With hybrid DFT (HSE06), we obtain for tetragonal YNbO4 (space group I41/a) a median ħω of optical transitions of 9.862 eV.
Calculations on the (110) surface of Hf4ZrCo5 (space group P4/mmm) (8.8 Å film) with DFT (PBEsol) yield a vacuum work function of 3.96 eV.
With DFT (PBEsol), we obtain for ordered CaAs1.75P0.25 (space group Cm, monoclinic) a polycrystalline shear wave velocity of 2.407 km s⁻¹ and a Debye temperature from elastic constants of 286.4 K.
With DFT (r2SCAN), we obtain for the (010) surface of Sc5SnTe5 (space group C2/m, monoclinic) (8.7 Å film) a mean distance to the closest neighbouring atom of 2.860 angstrom, a geometric slab thickness excluding atomic radii of 6.817 angstrom and a shortest nearest-neighbor distance of 2.764 angstrom.
With r2SCAN+D3(BJ)-ATM, we obtain for an ultrathin sheet of ordered In0.875Ga0.125Se (space group Cm, monoclinic) (1 layer) (remark: doubtful) a CBM depth below vacuum of 4.16 eV.
With DFT-LDA, we obtain for phosphorus replacing sulfur (P_S) (site 1 of 2) in CrS2 (space group R3m, rhombohedral) (1 in 32) (remark: doubtful: it includes the strain energy of another functional's geometry) a substitution energy E_sub of 1.65 eV.
With r2SCAN+SOC, we obtain for In7GaAs5Sb3 (space group Pm) a calculated HOMO-LUMO gap of 0.038 eV.
With DFT (PBEsol), we obtain for a neutral lithium interstitial (Li_i) in ordered Rb0.5Li0.5Cl (space group P4/nmm, tetragonal) (32-atom cell, from the pure elements) a defect formation energy of 1.61 eV.
With DFT (r2SCAN), we obtain for platinum replacing gallium (Pt_Ga) in WZ GaAs (6.25% Pt) an a-axis length of 3.972 angstrom, a unit-cell parameter c of 6.639 angstrom, a doped-site bond distance d_avg, averaged over the 4 nearest neighbours of 2.419 angstrom and a change in cell volume per atom of -0.170 %.
Calculations on V4AuCuC2 (space group P-6m2, hexagonal) with DFT (PBEsol) yield an atomic volume of 11.6 Å³ per atom.
Calculations on neutral interstitial boron (B_i) in ordered CoGe0.375Si0.625 (space group R3, rhombohedral) (64-atom cell, from the pure elements) with hybrid DFT (HSE06) (remark: doubtful: it includes the strain energy of another functional's geometry) yield a defect formation energy of 2.54 eV.
Calculations on fluorine replacing oxygen (F_O) (site 3 of 7) in K2Mo2O7 (space group P-1, triclinic) (1 in 28) with r2SCAN0 yield a calculated largest spacing between adjacent energy levels near the Fermi level of 3.795 eV, a calculated HOMO-LUMO gap of 3.795 eV, a net spin magnetic moment per cell of 1 Bohr magnetons and a max. atomic spin moment ms of 0.514 Bohr magnetons.
With DFT (PBEsol), we obtain for germanium replacing thallium (Ge_Tl) in Li2AgTlCl6 (space group R3, rhombohedral) (1 in 4) a net spin magnetic moment per cell of 0.927 Bohr magnetons and a max. atomic spin moment ms of 0.209 Bohr magnetons.
With DFT-LDA, we obtain for BaTa2Se5S (space group Cm) a calculated Eg of 0.76 eV.
Calculations on Cu2SiS3 (space group Cmc21) with N12 (remark: doubtful) yield an effective mass of electrons of 0.67 m0.
Calculations on the (10-10) surface of SrPd2In (space group R-3m, rhombohedral) (8.0 Å film) with DFT (r2SCAN) (remark: doubtful) yield a DOS near EF (about ±0.2 eV) of 0.361 states/eV per atom.
Calculations on the neutral platinum vacancy (V_Pt) (next to 8 Pt and 4 Rh) in RhPt6Au (space group P4/mmm, tetragonal) (32-atom cell) with DFT (PBEsol) yield a DOS near EF (about ±0.4 eV) of 1.398 states/eV per atom.
With DFT (r2SCAN), we obtain for MgLaZnIn2 (space group I-4m2, tetragonal) a heat of formation of -0.44 eV per atom.
With r2SCAN+rVV10, we obtain for gallium replacing zirconium (Ga_Zr) in ZrSiO4 (space group I41/amd, tetragonal) (1 in 6) (remark: doubtful: the moment doesn't fit the electron count, so bands are partly filled on this k-mesh) a net spin magnetic moment per cell of 0.768 Bohr magnetons and a max. atomic spin moment ms of 0.059 Bohr magnetons.
Calculations on LiAl3In2S4Se4 (space group P-4, tetragonal) with hybrid DFT (HSE06) yield an atomic volume of 24.5 Å³ per atom.
With DFT (PBEsol), we obtain for CaLa5Au6 (space group Immm, orthorhombic) a Debye temperature from elastic constants of 161.8 K.
With r2SCAN+rVV10, we obtain for the (100) surface of Ti2CuH2 (space group I4/mmm) (7.8 Å film) a vacuum work function of 3.89 eV.
With vdW-DF-C09, we obtain for the (010) surface of YBiO4 (space group C2/c, monoclinic) (11.0 Å film) an ionisation energy of 6.89 eV.
Calculations on the (110) surface of CdGaNO (space group Pca21, orthorhombic) (8.9 Å film) with DFT (r2SCAN) yield an E_surf of 1.60 J/m2.
Calculations on the (110) surface of PtPdZn4 (space group C2/m, monoclinic) (13.4 Å film) with hybrid DFT (HSE06) yield a calculated Eg of 0.00 eV.
With DFT (PBEsol), we obtain for neutral antisite rhodium on the cobalt sublattice (Rh_Co) in RhCo3Sb12 (space group R-3, rhombohedral) (32-atom cell) a calculated HOMO-LUMO gap of 0.035 eV.
Calculations on a neutral Al vacancy in LaInAl (space group Pnma) (24-atom cell) with r2SCAN+D3(BJ)+SOC yield a DOS near EF (about ±0.4 eV) of 0.674 states/eV per atom.
Calculations on oxygen replacing nitrogen (O_N) in NiCN2 (space group Cmcm, orthorhombic) (1 in 16) with DFT (r2SCAN) (remark: doubtful) yield a substitution energy E_sub of -0.45 eV.
With DFT (PBEsol), we obtain for a film, in (110) orientation, of CdSiSb2 (about 9 Å thick (on the ordered crystal's own axes), with P for the outermost Sb) a mean distance to the closest neighbouring atom of 2.476 angstrom, a distance between the outermost atomic planes of 6.997 angstrom and a shortest interatomic distance between a substituted site and the remainder of the film of 2.161 angstrom.
Calculations on the neutral carbon vacancy (V_C) in Ta2RhC (space group R-3m, rhombohedral) (28-atom cell, from the pure elements) with PET-OMAD-S (machine-learned potential) yield a defect formation energy of 2.15 eV.
Calculations on Sn3PbSe2Te2 (space group Fmm2, orthorhombic) with r2SCAN+rVV10+SOC yield an atomic volume of 30.5 Å³ per atom.
With hybrid DFT (HSE06), we obtain for the (001) surface of Sr8Ca (space group I4/mmm, tetragonal) (11.8 Å film) (remark: doubtful: it includes the strain energy of another functional's geometry) an E_surf of 0.35 J/m2.